r2SCAN predicts that an O atom (bonded to 3 Ga; 2.84 Å from the defect) at an O vacancy holding one H (charge -1; as H on metal; the missing O was bonded to 3 Ga; nearest metals Ga at 1.5 Å, Ga at 1.7 Å, Ga at 2.0 Å, Ga at 3.1 Å and Ga at 3.3 Å) in a-Ga<sub>2</sub>O<sub>3</sub> (remark: such values missed their lab check; a learned potential made the glass; metals trap two of the electrons) has a ¹⁷O quadrupolar coupling constant C_Q of 5.00 MHz and an electric field gradient asymmetry parameter of 0.63.
r²SCAN ΔSCF on r²SCAN+rVV10 geometries predicts that a Cl atom (bonded to Si) of intact adsorbed SiHCl3 on hydroxylated monoclinic ZrO<sub>2</sub> (-111) facet with 4.5 μ-OH groups per nm² (surface coverage 0.75 nm⁻²) (remark: its lab check passed, but had no case like this; at best metastable, as a reacted form is lower; a bond of the surface opens) has an E<sub>B</sub>(Cl 2p3/2) (adsorbate-free surface E<sub>vac</sub> = 0, calibrated to one experimental line) of 203.14 eV.
HSE06 predicts that O_i defect in amorphous Ga-Zn oxide, cation ratio Ga:Zn = 1:2 (at a site where it rests at charge 0 as a peroxide ion, with O bonded to Ga at 1.97 Å, Zn at 2.29 Å, and O bonded to Zn at 2.05 Å, Ga at 2.11 Å, Zn at 2.21 Å) (remark: a learned potential made the glass; not checked against measurements, and a related check on crystals missed; one site in one model) has a (2−/0) transition level above the valence band of 1.68 eV.
LAK on r²SCAN geometries predicts that monoclinic Ga<sub>2</sub>O<sub>3</sub> (β phase, C2/m) with a substitutional Se density of 6.3×10²⁰/cm³ (1.11% of the O lattice sites) (periodic neutral doping, site next to 3 Ga atoms (1 tetrahedral), host r2SCAN lattice, without spin-orbit coupling) (remark: the same calculation in HSE06 missed its lab check; other states lie between the host-like edges) has a calculated dopant-induced band-gap change ΔE<sub>g</sub> between host-derived band edges of 0.118 eV.
LDA predicts that orthorhombic antipolar HfO<sub>2</sub> (space group No. 61, Pbca) containing magnesium on 3.12% and niobium on 6.25% of its cation sites (cell and ions relaxed to zero stress, single Hf<sub>29</sub>Nb<sub>2</sub>MgO<sub>64</sub> SQS cell) (remark: not checked against measurements) has an energy difference from the polar Pca2_1 phase, E − E(Pca2_1) of -17.9 meV per formula unit.
r²SCAN ΔSCF predicts that the (Zn<sub>Ga</sub>–V<sub>As</sub>) defect complex in zinc-blende gallium(III) arsenide (charge +2, atom: Zn with 3 As at 2.38 Å, part of the defect) (remark: such values missed their lab check, which had only other elements; one k-point can split like atoms by about 0.3 eV) has a ΔE<sub>B</sub>(Zn 2p) relative to Zn_Ga (q = -1) of 1.21 eV, a Zn 2p BE shift due to initial-state effects, relative to the Zn-on-Ga defect at q = -1 of 1.08 eV and a final-state contribution to the Zn 2p core-level shift relative to Zn on the Ga site in charge state -1 of 0.13 eV.
RPBE on r²SCAN geometries gives an excess Nb atom in non-crystalline WSi<sub>2</sub> (seeded in the largest open-volume sites and relaxed, site-averaged) (remark: the same calculation in r2SCAN missed its lab check; a learned potential made the glass; some hops end in hardly any well; other atoms move most in some hops; single hops understate the barrier to diffusion) a lowest hopping barrier (single jump) of 1.38 eV and a dissolution energy at the saddle point of the lowest-barrier hop, relative to bulk Nb of 0.59 eV.
rev-vdW-DF2 gives the reaction HfH(cyclo[CCHCHCHCH])Cp(NH)Cl* → Hf(cyclo[CCHCHCHCH])Cp(NH)Cl* + H* on Hf/N-terminated HfN(100) (remark: the saddle has no imaginary mode on a rigid slab) a r(Hf···H) of the scissile bond in the transition structure of 3.66 Å, a total net Bader charge of the adsorbed species in the TS geometry of -1.98 e and a zero-point energy contribution to the forward activation barrier of -0.05 eV.
transition-state theory with Eckart tunneling on ωB97M-V//ωB97X-D3(BJ) gives the gas-phase protolysis TiCpCl3 + HI → TiCl3I + CpH (remark: this method missed its lab check on rates) a log10 k at 100 °C (high-pressure limit, k in cm³ molecule⁻¹ s⁻¹) of -38.3, a log10 k at 200 °C (high-pressure limit, k in cm³ molecule⁻¹ s⁻¹) of -33.4, a log10 k at 300 °C (high-pressure limit, k in cm³ molecule⁻¹ s⁻¹) of -30.1 and a log10 k at 400 °C (high-pressure limit, k in cm³ molecule⁻¹ s⁻¹) of -27.8.
rev-vdW-DF2//r²SCAN+rVV10 gives the removal of one surface atom as TiF4(g) on hydroxylated tetragonal SrTiO<sub>3</sub>(001) (SrO termination, reconstructed) with Sr-Sr bridging OH and lattice OH, after adsorbing 6.6 HF per nm² (1.21 nm^2 surface supercell) (remark: not checked against measurements; a rebuilt layer, which a real surface needn't reach; an upper bound) an E<sub>removal</sub> (easiest site found, any ligands from the surface) of 6.09 eV.
HSEsol gives Al on Sn's site next to Sb on Sn's site in rutile SnO2 [P42/mnm] (in its lowest form at each charge) (remark: the supercell may bias an open shell's anisotropy; not checked against measurements) a lowest principal value of the defect elastic dipole, q = +1, Fermi energy at the valence-band maximum (expansion positive) of -20.1 eV, an intermediate principal value of the elastic dipole tensor (positive = expansive) for charge state +1, Fermi level at the VBM of -16.5 eV and a highest elastic dipole principal value for the defect with charge +1, Fermi level at the top of the valence band (expansion positive) of -4.8 eV.
ωB97X-D3(BJ) gives gaseous Cu(Me-amd)2⁺ (triplet, cation of: bis(N,N'-dimethylacetamidinato)copper) (remark: a ground state's spin is unsure) a zero-point energy E<sub>ZP</sub> of 7.138 eV.